Computed values

At the r2SCAN+U level, Fe2La2O7 [Fd-3m, No. 227] shows a reflectance (450 nm) of 29 %, a reflectance (550 nm) of 19 %, a reflectance (633 nm) of 15 % and a reflectance (650 nm) of 14 %. At the r2SCAN+rVV10 level, C22H27Cl2NSn [C2, No. 5] shows a mean Bader charge (N) of -1.06 e, a mean Bader charge (H) of 0.07 e, a mean Bader charge (Sn) of 1.74 e, a mean Bader charge (C) of -0.05 e and a mean Bader charge (Cl) of -0.73 e. According to DFT-r2SCAN, Ga4Nb2La [I4/mmm, No. 139] has a wavelength (dip in reflectance) of 740 nm and a reflectance (dip in reflectance) of 47 %. At the DFT-r2SCAN level, LiZnF3 [R3c] shows a hole mass (in the ab plane) of 3.4 m_e and a hole mass (along c) of 2.4 m_e.